Computed values

Pb4TeSe3 (space group Pm-3m) was studied in PET-MAD-S 1.6 (machine-learned potential), where its enthalpy of mixing ΔH_mix from the Fm-3m end members PbSe and PbTe equals 29.81 meV atom⁻¹.